DFT results

Within r2SCAN meta-GGA, a Fe_Ti center in C54 titanium disilicide (space group Fddd, No. 70) (remark: not checked against measurements) is found to have an algebraically smallest eigenvalue of Pij, the elastic dipole tensor (positive if the crystal expands) of -7.5 eV, a middle principal value of the elastic dipole tensor Pij (positive = expands the crystal) of -6.4 eV and a largest principal value of the elastic dipole tensor (positive for lattice expansion) of -4.5 eV.
A P_N center in gallium(III) nitride (energetically preferred configuration in each charge state) was studied in r2SCAN meta-GGA (remark: not checked against measurements), where its algebraically smallest eigenvalue of Pij, the elastic dipole tensor, in the 0 charge state (positive if the crystal expands) equals 17.4 eV, its P2 (q = 0), elastic dipole tensor eigenvalue with P1 ≤ P2 ≤ P3 (positive for expansion) equals 17.4 eV and its highest principal component of the elastic dipole tensor, P_max (charge state 0, positive for expansion of the host) equals 18.4 eV.
A v_Mg center in magnesia (energetically preferred configuration in each charge state) was studied in DD-r²SCAN (remark: the supercell may bias an open shell's anisotropy; not checked against measurements), where its algebraically smallest eigenvalue of Pij, the elastic dipole tensor, in the 0 charge state (positive if the crystal expands) equals 0.5 eV, its P2 (q = 0), elastic dipole tensor eigenvalue with P1 ≤ P2 ≤ P3 (positive for expansion) equals 4.4 eV and its highest principal component of the elastic dipole tensor, P_max (charge state 0, positive for expansion of the host) equals 4.4 eV.
Within HSE06 hybrid DFT, the (F_i + Ti_Hf) complex in monoclinic hafnia (space group P21/c, No. 14) (energetically preferred configuration in each charge state) (remark: not checked against measurements) is found to have a P_min (q = -1, EF at VBM), lowest principal value of the elastic dipole tensor Pij (P > 0 for expansion) of -6.4 eV, a middle principal elastic dipole moment at charge -1, Fermi level at VBM (sign convention: positive expands the crystal) of -2.7 eV and a most positive principal value of the elastic dipole tensor for charge state -1, Fermi level pinned at the VBM (positive for an expansive defect) of -0.9 eV.
An Al_i center in bixbyite yttria (in the lowest-lying minimum on its diffusion path) was studied in HSE06 hybrid DFT (remark: not checked against measurements), where its P_min (q = +3, EF at VBM), lowest principal value of the elastic dipole tensor Pij (P > 0 for expansion) equals 13.8 eV, its middle principal elastic dipole moment at charge +3, Fermi level at VBM (sign convention: positive expands the crystal) equals 14.9 eV and its most positive principal value of the elastic dipole tensor for charge state +3, Fermi level pinned at the VBM (positive for an expansive defect) equals 17.9 eV.
A Pt_Si center in zinc-blende SiGe (ordered alloy, lowest-energy configuration for each charge state) was studied in r2SCAN meta-GGA (remark: the same atoms are lower as another defect; the spin is unsure; not checked against measurements), where its algebraically smallest eigenvalue of Pij, the elastic dipole tensor, in the 0 charge state (positive if the crystal expands) equals -3.7 eV, its P2 (q = 0), elastic dipole tensor eigenvalue with P1 ≤ P2 ≤ P3 (positive for expansion) equals -3.7 eV and its highest principal component of the elastic dipole tensor, P_max (charge state 0, positive for expansion of the host) equals 9.0 eV.
An Y_Ga center in monoclinic gallium(III) oxide (energetically preferred configuration in each charge state) was studied in r2SCAN meta-GGA (remark: not checked against measurements), where its algebraically smallest eigenvalue of Pij, the elastic dipole tensor, in the 0 charge state (positive if the crystal expands) equals 12.8 eV, its P2 (q = 0), elastic dipole tensor eigenvalue with P1 ≤ P2 ≤ P3 (positive for expansion) equals 13.8 eV and its highest principal component of the elastic dipole tensor, P_max (charge state 0, positive for expansion of the host) equals 17.3 eV.
Within r2SCAN meta-GGA, a Ga_As center in CuAu-I ordered InGaAs2 (space group P-4m2, No. 115) (ordered alloy, lowest-energy configuration for each charge state) (remark: not checked against measurements) is found to have a P_min (q = -1, EF at VBM), lowest principal value of the elastic dipole tensor Pij (P > 0 for expansion) of -4.1 eV, a middle principal elastic dipole moment at charge -1, Fermi level at VBM (sign convention: positive expands the crystal) of 2.9 eV and a most positive principal value of the elastic dipole tensor for charge state -1, Fermi level pinned at the VBM (positive for an expansive defect) of 5.0 eV.
A K_i center in α-quartz silicon dioxide (in the lowest-lying minimum on its diffusion path) was studied in HSE06 hybrid DFT (remark: depends on the cell's size; not checked against measurements), where its P_min (q = +1, EF at VBM), lowest principal value of the elastic dipole tensor Pij (P > 0 for expansion) equals 2.4 eV, its middle principal elastic dipole moment at charge +1, Fermi level at VBM (sign convention: positive expands the crystal) equals 5.1 eV and its most positive principal value of the elastic dipole tensor for charge state +1, Fermi level pinned at the VBM (positive for an expansive defect) equals 10.6 eV.
A Mo_Al center in alpha-aluminum oxide (energetically preferred configuration in each charge state) was studied in DD-r²SCAN (remark: the supercell may bias an open shell's anisotropy; not checked against measurements), where its P_min (q = +1, EF at VBM), lowest principal value of the elastic dipole tensor Pij (P > 0 for expansion) equals 11.3 eV, its middle principal elastic dipole moment at charge +1, Fermi level at VBM (sign convention: positive expands the crystal) equals 11.3 eV and its most positive principal value of the elastic dipole tensor for charge state +1, Fermi level pinned at the VBM (positive for an expansive defect) equals 18.5 eV.
A Ta_Si center in 4H-silicon carbide (space group P63mc, No. 186) (energetically preferred configuration in each charge state) was studied in HSE06 hybrid DFT (remark: not checked against measurements), where its P_min (q = +1, EF at VBM), lowest principal value of the elastic dipole tensor Pij (P > 0 for expansion) equals 4.0 eV, its middle principal elastic dipole moment at charge +1, Fermi level at VBM (sign convention: positive expands the crystal) equals 13.7 eV and its most positive principal value of the elastic dipole tensor for charge state +1, Fermi level pinned at the VBM (positive for an expansive defect) equals 13.7 eV.
The (O_i + Al_Si) complex in β-silicon nitride (energetically preferred configuration in each charge state) was studied in r2SCAN meta-GGA (remark: the supercell may bias an open shell's anisotropy; not checked against measurements), where its algebraically smallest eigenvalue of Pij, the elastic dipole tensor, in the 0 charge state (positive if the crystal expands) equals 9.3 eV, its P2 (q = 0), elastic dipole tensor eigenvalue with P1 ≤ P2 ≤ P3 (positive for expansion) equals 10.2 eV and its highest principal component of the elastic dipole tensor, P_max (charge state 0, positive for expansion of the host) equals 13.9 eV.
The (v_O + Mg_Zr) complex in monoclinic zirconium dioxide (space group P21/c, No. 14) (energetically preferred configuration in each charge state) was studied in HSE06 hybrid DFT (remark: not checked against measurements), where its P_min (q = -2, EF at VBM), lowest principal value of the elastic dipole tensor Pij (P > 0 for expansion) equals -6.5 eV, its middle principal elastic dipole moment at charge -2, Fermi level at VBM (sign convention: positive expands the crystal) equals -2.1 eV and its most positive principal value of the elastic dipole tensor for charge state -2, Fermi level pinned at the VBM (positive for an expansive defect) equals 5.6 eV.
A Ni_Si center in sinoite (disilicon dinitride oxide) (energetically preferred configuration in each charge state) was studied in HSE06 hybrid DFT (remark: the supercell may bias an open shell's anisotropy; not checked against measurements), where its P_min (q = -2, EF at VBM), lowest principal value of the elastic dipole tensor Pij (P > 0 for expansion) equals 8.5 eV, its middle principal elastic dipole moment at charge -2, Fermi level at VBM (sign convention: positive expands the crystal) equals 11.8 eV and its most positive principal value of the elastic dipole tensor for charge state -2, Fermi level pinned at the VBM (positive for an expansive defect) equals 19.2 eV.
Within r2SCAN meta-GGA, the (H_i + O_N) complex in aluminum nitride (energetically preferred configuration in each charge state) (remark: not checked against measurements) is found to have an algebraically smallest eigenvalue of Pij, the elastic dipole tensor, in the 0 charge state (positive if the crystal expands) of 1.6 eV, a P2 (q = 0), elastic dipole tensor eigenvalue with P1 ≤ P2 ≤ P3 (positive for expansion) of 1.6 eV and a highest principal component of the elastic dipole tensor, P_max (charge state 0, positive for expansion of the host) of 5.6 eV.
Within r2SCAN meta-GGA, the (H_i + v_Ge) complex in quartz-type germania (energetically preferred configuration in each charge state) (remark: not checked against measurements) is found to have a P_min (q = -1, EF at VBM), lowest principal value of the elastic dipole tensor Pij (P > 0 for expansion) of -10.4 eV, a middle principal elastic dipole moment at charge -1, Fermi level at VBM (sign convention: positive expands the crystal) of -2.7 eV and a most positive principal value of the elastic dipole tensor for charge state -1, Fermi level pinned at the VBM (positive for an expansive defect) of 4.6 eV.
The (Si_Ga + N_O) complex in IGZO (space group P2/m, No. 10) (no cation disorder, lowest-energy defect geometry at each charge) was studied in HSE06 hybrid DFT (remark: not checked against measurements), where its algebraically smallest eigenvalue of Pij, the elastic dipole tensor, in the 0 charge state (positive if the crystal expands) equals -6.7 eV, its P2 (q = 0), elastic dipole tensor eigenvalue with P1 ≤ P2 ≤ P3 (positive for expansion) equals -3.9 eV and its highest principal component of the elastic dipole tensor, P_max (charge state 0, positive for expansion of the host) equals 0.0 eV.
A N_O center in hexagonal lanthana (space group P-3m1, No. 164) (energetically preferred configuration in each charge state) was studied in r2SCAN meta-GGA (remark: the supercell may bias an open shell's anisotropy; not checked against measurements), where its algebraically smallest eigenvalue of Pij, the elastic dipole tensor, in the 0 charge state (positive if the crystal expands) equals 2.2 eV, its P2 (q = 0), elastic dipole tensor eigenvalue with P1 ≤ P2 ≤ P3 (positive for expansion) equals 2.8 eV and its highest principal component of the elastic dipole tensor, P_max (charge state 0, positive for expansion of the host) equals 2.8 eV.
The (H_i + v_As) complex in aluminum arsenide (energetically preferred configuration in each charge state) was studied in DD-r²SCAN (remark: not checked against measurements), where its algebraically smallest eigenvalue of Pij, the elastic dipole tensor, in the 0 charge state (positive if the crystal expands) equals -13.4 eV, its P2 (q = 0), elastic dipole tensor eigenvalue with P1 ≤ P2 ≤ P3 (positive for expansion) equals -11.4 eV and its highest principal component of the elastic dipole tensor, P_max (charge state 0, positive for expansion of the host) equals 0.3 eV.
The (v_Ga + Ge_Ga) complex in gallium(III) arsenide (in the lowest-lying minimum on its diffusion path) was studied in r2SCAN meta-GGA (remark: this method missed its lab check), where its P_min (q = -2, EF at VBM), lowest principal value of the elastic dipole tensor Pij (P > 0 for expansion) equals -6.9 eV, its middle principal elastic dipole moment at charge -2, Fermi level at VBM (sign convention: positive expands the crystal) equals -6.6 eV and its most positive principal value of the elastic dipole tensor for charge state -2, Fermi level pinned at the VBM (positive for an expansive defect) equals -6.1 eV.
Within DD-r²SCAN, C on Si's site next to Ga on Si's site in diamond cubic Si (space group Fd-3m) (in its lowest form at each charge) is found to have a P_min (q = -1, EF at VBM), lowest principal value of the elastic dipole tensor Pij (P > 0 for expansion) of -13.7 eV, a middle principal elastic dipole moment at charge -1, Fermi level at VBM (sign convention: positive expands the crystal) of -13.7 eV and a most positive principal value of the elastic dipole tensor for charge state -1, Fermi level pinned at the VBM (positive for an expansive defect) of -12.5 eV.
Within DD-r²SCAN, a Ti_Hf center in HZO (space group Pc, No. 7) (ordered alloy, lowest-energy configuration for each charge state) (remark: the supercell may bias an open shell's anisotropy; not checked against measurements) is found to have a P_min (q = -1, EF at VBM), lowest principal value of the elastic dipole tensor Pij (P > 0 for expansion) of -3.4 eV, a middle principal elastic dipole moment at charge -1, Fermi level at VBM (sign convention: positive expands the crystal) of 0.2 eV and a most positive principal value of the elastic dipole tensor for charge state -1, Fermi level pinned at the VBM (positive for an expansive defect) of 0.6 eV.
Within RPBE, Ag on Al's site in θ-CuAl2 (space group I4/mcm) (remark: not checked against measurements) is found to have an algebraically smallest eigenvalue of Pij, the elastic dipole tensor (positive if the crystal expands) of -0.5 eV, a middle principal value of the elastic dipole tensor Pij (positive = expands the crystal) of 1.5 eV and a largest principal value of the elastic dipole tensor (positive for lattice expansion) of 3.3 eV.
Within RPBE, Au on Ir's site next to a vacancy of Ir in fcc Ir (space group Fm-3m) (in the lowest form on its migration path) (remark: the same calculation in PBEsol missed its lab check) is found to have an algebraically smallest eigenvalue of Pij, the elastic dipole tensor (positive if the crystal expands) of -5.7 eV, a middle principal value of the elastic dipole tensor Pij (positive = expands the crystal) of -4.3 eV and a largest principal value of the elastic dipole tensor (positive for lattice expansion) of -3.7 eV.
Within HSE06 hybrid DFT, the (v_Ga + O_P) complex in gallium(III) phosphide (energetically preferred configuration in each charge state) (remark: not checked against measurements) is found to have a P_min (q = -2, EF at VBM), lowest principal value of the elastic dipole tensor Pij (P > 0 for expansion) of -16.1 eV, a middle principal elastic dipole moment at charge -2, Fermi level at VBM (sign convention: positive expands the crystal) of -16.1 eV and a most positive principal value of the elastic dipole tensor for charge state -2, Fermi level pinned at the VBM (positive for an expansive defect) of -8.0 eV.
Interstitial Ga in rutile SnO2 (space group P42/mnm) (in the lowest form on its migration path) was studied in HSE06 hybrid DFT (remark: not checked against measurements), where its P_min (q = +3, EF at VBM), lowest principal value of the elastic dipole tensor Pij (P > 0 for expansion) equals 6.2 eV, its middle principal elastic dipole moment at charge +3, Fermi level at VBM (sign convention: positive expands the crystal) equals 10.7 eV and its most positive principal value of the elastic dipole tensor for charge state +3, Fermi level pinned at the VBM (positive for an expansive defect) equals 18.3 eV.
A N_O center in cubic scandia (space group Ia-3, No. 206) (energetically preferred configuration in each charge state) was studied in HSE06 hybrid DFT (remark: the supercell may bias an open shell's anisotropy; not checked against measurements), where its algebraically smallest eigenvalue of Pij, the elastic dipole tensor, in the 0 charge state (positive if the crystal expands) equals 1.2 eV, its P2 (q = 0), elastic dipole tensor eigenvalue with P1 ≤ P2 ≤ P3 (positive for expansion) equals 2.3 eV and its highest principal component of the elastic dipole tensor, P_max (charge state 0, positive for expansion of the host) equals 4.6 eV.
Within DD-r²SCAN, the (C_O + Al_In) complex in bixbyite indium(III) oxide (space group Ia-3, No. 206) (energetically preferred configuration in each charge state) (remark: not checked against measurements) is found to have a P_min (q = +4, EF at VBM), lowest principal value of the elastic dipole tensor Pij (P > 0 for expansion) of 10.1 eV, a middle principal elastic dipole moment at charge +4, Fermi level at VBM (sign convention: positive expands the crystal) of 15.2 eV and a most positive principal value of the elastic dipole tensor for charge state +4, Fermi level pinned at the VBM (positive for an expansive defect) of 24.5 eV.
Within HSE06 hybrid DFT, the (v_C + Al_C) complex in diamond (carbon) (energetically preferred configuration in each charge state) is found to have a P_min (q = -1, EF at VBM), lowest principal value of the elastic dipole tensor Pij (P > 0 for expansion) of -10.2 eV, a middle principal elastic dipole moment at charge -1, Fermi level at VBM (sign convention: positive expands the crystal) of 26.1 eV and a most positive principal value of the elastic dipole tensor for charge state -1, Fermi level pinned at the VBM (positive for an expansive defect) of 26.1 eV.
The (v_Ti + Si_Ti) complex in alpha-titanium (space group P63/mmc, No. 194) (in the lowest-lying minimum on its diffusion path) was studied in r2SCAN meta-GGA (remark: a rival form or path lies close; the same calculation in PBEsol missed its lab check), where its algebraically smallest eigenvalue of Pij, the elastic dipole tensor (positive if the crystal expands) equals -12.3 eV, its middle principal value of the elastic dipole tensor Pij (positive = expands the crystal) equals -9.9 eV and its largest principal value of the elastic dipole tensor (positive for lattice expansion) equals -6.8 eV.
Within r2SCAN meta-GGA, a Fe_Mo center in alpha-molybdenum disilicide (remark: not checked against measurements) is found to have an algebraically smallest eigenvalue of Pij, the elastic dipole tensor (positive if the crystal expands) of -6.0 eV, a middle principal value of the elastic dipole tensor Pij (positive = expands the crystal) of -4.3 eV and a largest principal value of the elastic dipole tensor (positive for lattice expansion) of -4.3 eV.